First-principles data

crystal; system; theory; shortest bond from adsorbate Sn to surface Co [Å]; shortest bond from adsorbate Cl to surface Co [Å]
SnCl4/Co(0001), clean surface; coverage 1.19 per nm², reacted: split into Sn (on Co) and 4 × Cl (on Co), 4 Sn-Cl bonds opened; r2SCAN+rVV10; 2.53; 2.31